Calculated properties

- ordered In1.5Ga1.5N2As (Cm, no. 8), neutral In vacancy (V_In) (next to 3 N), 36-atom cell, from the pure elements: r²SCAN+D4 defect formation energy 3.53 eV